Computed values

Task: estimate the LAK result for a two-dimensional crystal of HfZrS4 (biaxial in-plane strain ε = +3%).
Answer: ionization energy 7.03 eV

Task: estimate the PBE result for a two-dimensional crystal of GeS.
Answer: ionization energy 4.61 eV

Q: What does r2SCAN+D3(BJ) give for a two-dimensional crystal of Bi2Te2Se (biaxial in-plane strain ε = +1%)?
A: The ionization energy is 5.75 eV.

Q: What does HSE06 give for a two-dimensional crystal of GeTe?
A: The ionization energy is 4.13 eV.

Task: estimate the LDA result for a two-dimensional crystal of Sc2Pb2S5.
Answer: ionization energy 6.29 eV

Q: What does RPBE give for a two-dimensional crystal of GeSe (biaxial in-plane strain ε = +3%) (remark: doubtful: it relaxed to a cell whose proportions differ from the given one's by over 8%)?
A: The ionization energy is 5.06 eV.

Q: What does PBEsol give for a sheet of In3Se2S (+1.5% biaxial strain in its plane) (remark: doubtful)?
A: The ionization energy is 6.10 eV.

Q: What does PBE give for a two-dimensional crystal of BiSbSTe2?
A: The ionization energy is 5.21 eV.